First-principles data

Formula; Symmetry; Method; Direction-averaged hole mass mh (harmonic mean) [mₑ]
Na4Y2ScInS8; C2/m; DFT-PBEsol; 0.506